DFT results

| Crystal | Symmetry | System | Theory | Remark | Result |
|---|---|---|---|---|---|
| the gas-phase ion-pair formation e⁻ + IrCp(CO)(OH2) → IrCp(OH2)⁻ (as loosely held pieces) + CO⁺ + e⁻ | - | - | PBE0-D3(BJ)//ωB97X-D3(BJ) | not checked against measurements | thermochemical threshold at 0 K 16.29 eV |
| α-quartz O₂Si | - | P incorporated on the Si sublattice neighboring a vacancy on the O sublattice (P_Si–V_O), charge state +1 | r²SCAN | such values missed their lab check | initial-state O 1s core-level binding energy shift relative to the pristine crystal for an atom 3.4 Å from the defect center (higher value of 2 inequivalent site types at that distance) 0.82 eV; initial-state O 1s core-level shift ΔEB with respect to the perfect crystal for the atom at 3.8 Å from the defect centre 0.69 eV |
| amorphous InGaZnO4 of low density (5.24 g/cm³) | - | O atom (bonded to 2 In and 2 Zn; 3.38 Å from the defect) at interstitial H (charge -1; as H on metal; nearest metals Zn at 1.7 Å, Zn at 1.8 Å, Ga at 3.3 Å, In at 3.5 Å and In at 3.6 Å) | LAK on r2SCAN geometries | such values missed their lab check; a learned potential made the glass; usually not the lowest form at this charge; includes a lasting rearrangement of the glass | ¹⁷O quadrupole coupling constant (C_Q) 4.01 MHz |
| aqueous reaction of H₂SO₄ with SiF₃–NHSiH₃ (a molecular model of silicon nitride) to cleave the Si–N linkage | - | 1 M pre-complexed etchant, +3 explicit H2O, associative route | r2SCAN-D4/SMD//B3LYP-D4 | this method missed its lab check | relative Gibbs energy of the pre-reactive complex (25 °C, separated reactants as zero) 29.0 kJ mol⁻¹; Gibbs energy of activation Δ‡G for TS1 measured from the isolated reactants (formation of the Si-O bond, 25 °C) 40.0 kJ mol⁻¹; relative free energy ΔG of the adduct IM1 at 25 °C (separated reactants taken as zero) 30.8 kJ mol⁻¹; G_rel of the 2nd TS (H transfer, 25 °C, reference: reactants at infinite separation) 29.0 kJ mol⁻¹; ΔG of the second intermediate vs. separated reactants (adduct, 25 °C) -4.1 kJ mol⁻¹; relative Gibbs energy of the post-reaction complex (25 °C, separated reactants as zero) -37.2 kJ mol⁻¹ |
| Ni2Al3 | P-3m1 | C migration by the interstitial mechanism, in the fastest direction, within the (001) plane | PBEsol + harmonic transition-state theory on rescaled r2SCAN geometries and vibrations | not checked against measurements | common logarithm of the diffusion constant in m² s⁻¹ at 100 °C -12.1; common logarithm of the diffusion constant in m² s⁻¹ at 400 °C -9.6; common logarithm of the diffusion constant in m² s⁻¹ at 800 °C -8.4; activation energy for diffusion from the Arrhenius slope at 400 °C 0.42 eV; log10 D0 (D0 in m²/s, T = 400 °C) -6.4 |
| diamond cubic Si | Fd-3m | interstitial Li, charge +1, Td symmetry, atom: the defect's Li, with 10 Si as neighbours | r²SCAN | - | on-site force constant along the stiffest axis (all other atoms fixed) 4.11 eV/Å²; on-site force constant along the intermediate principal axis (all other atoms fixed) 4.11 eV/Å²; smallest eigenvalue of the on-site force-constant matrix with all other atoms held fixed 4.06 eV/Å² |
| SiI₃N(C(CH₃)(NCH(CH₃)₂))(CH(CH₃)₂) adsorbate on the Co/Si-terminated CoSi₂(110) slab | - | - | rev-vdW-DF2 | this method missed its lab check on binding energies; a lower, chelated state may have been missed | harmonic Gibbs free energy of adsorption at 10 Pa and 200 °C 0.64 eV; harmonic Gibbs free energy of adsorption at 10 Pa and 300 °C 0.94 eV; harmonic Gibbs free energy of adsorption at 10 Pa and 400 °C 1.25 eV |
| CH₃NH* → CH₃* + NH* on Al-terminated θ-CuAl₂(001) | - | - | rev-vdW-DF2 | this method missed its lab check | Ea from the adsorbed reactant 1.81 eV |
| non-crystalline Al₂O₃ with 7.2 surface OH groups per square nanometer | - | reaction O-[C4H12NSi]* + Mo(NtBu)2(NMe2)2 → O-Mo(NtBu)2(NMe2)* + [C4H12NSi]NMe2 (Mo(NtBu)2(NMe2)2 = bis(tert-butylimido)bis(dimethylamido)molybdenum) at a full inhibitor layer of bis(dimethylamino)dimethylsilane (bound by SiMe2(NMe2)2 + H* → SiC4H12N* + C2H7N; 1.8 per nm²), less one molecule per cell,, 1.11 nm² slab cell, gas phase at 10 Pa | transition-state theory on ωB97M-V//r2SCAN+rVV10 | not checked against measurements; an unconfirmed saddle; crowded by its periodic images; one patch of a glass that a learned potential made; other bonds change too; the slab has a lower form; with estimated vibrations | log10(k/s⁻¹) from the adsorbed state at 250 °C -5.8 |
| dissociative ionization of gaseous SO(OH)₂ by electron impact to give SO(OH) + OH⁺ + 2 e⁻ | - | parent molecule: sulfurous acid | ωB97M-V//ωB97X-D3(BJ) | not checked against measurements | thermochemical threshold at 0 K 16.12 eV |
| gas-phase reaction InMe3 + H2S → InMe2(SH) + CH4 | - | - | ωB97M(2)//PBE0-D3(BJ) | not checked against measurements | reaction enthalpy ΔHr at T = 298 K -126.6 kJ mol⁻¹ |
| Gd-substituted wurtzite GaN (33.3% cation-site substitution) | - | stress-free, one Ga₃₂Gd₁₆N₄₈ SQS, most favourable unconstrained ferroelectric reversal path identified in a cell of 48 f.u. | HSE06 on r2SCAN+rVV10 geometries | 4f levels left out | calculated energy band gap (at the transition state) 2.55 eV |
| a-In–Ga–Zn–O with cation ratio In:Ga:Zn = 4:2:3 | - | random O atom, without defects | r2SCAN with a full core hole | such values missed their lab check; a learned potential made the glass | O K-edge absorption onset averaged over the 3 sites bonded to 3 In and 1 Zn (0.25 Mb threshold, 1 eV broadening, calibrated to the measured ZnO peak) 531.57 eV; O K-edge absorption onset averaged over the 4 sites bonded to 1 In and 2 Ga (0.25 Mb threshold, 1 eV broadening, calibrated to the measured ZnO peak) 532.35 eV; mean O K-edge absorption onset over the 6 sites bonded to 1 In, 1 Ga and 1 Zn (cross-section threshold 0.25 Mb, 1 eV broadening, calibrated to the measured ZnO peak) 531.80 eV; centre of gravity of the oxygen K-edge absorption spectrum over 528–548 eV, with 1 eV broadening and calibration to the measured peak of ZnO, averaged across 32 sites 538.52 eV; min E_centroid across 32 sites for O K-edge XAS (528–548 eV, 1 eV broadening, calibrated on the measured ZnO peak) 538.07 eV; center of gravity of the O K-edge absorption spectrum between 528 and 548 eV (broadened by 1 eV, calibrated against the measured peak of ZnO, highest of 32 sites) 538.98 eV |
| β-Ga2O3 | C2/m | vacancy of Ga, charge +2, spin 3/2, on the Ga site with 4 O at a mean 1.84 Å, about C1 symmetry, nucleus: Ga with 6 O at 1.85 to 2.22 Å, part of the defect, 3.5 Å from the atom with the most spin | r2SCAN on HSE06 geometries | a lower, rearranged state exists; the state is in doubt; the ground state is unsure | ⁶⁹Ga quadrupole coupling constant 32.0 MHz; atomic spin population (Voronoi partitioning) -0.011 electrons |
| the gas-phase ion-pair formation e⁻ + In(allyl) → In⁺ + allyl⁻ + e⁻ | - | - | B2GP-PLYP-D3(BJ)//ωB97X-D3(BJ) | not checked against measurements; a structure keeps a stray imaginary mode | thermochemical threshold at 0 K 7.24 eV |
| hexagonal AlN | P6₃mc, no. 186 | Si replacing N at the I1 fault, (0001) plane,, charge state -1 | PBEsol on r2SCAN geometries | not checked against measurements | dopant segregation energy at the site closest to the fault plane, taken from the side of the polar fault with the lower dopant energy, negative values meaning segregation is favored -0.210 eV |